Computed values

1. Ca2Pd2Cu (Immm): DFT-r2SCAN E_form -0.58 eV atom⁻¹